With r2SCAN, we obtain for Ni at the Σ7 [-111] symmetric tilt boundary with a (321) boundary plane in bcc Mo (solute on the Mo site 2.0 Å away from the interface plane, boundary area of 0.93 nm² per solute atom) (remark: this method missed its lab check) a solute segregation energy, referenced to a substitutional site in bulk Mo (negative values favour segregation) of -0.56 eV.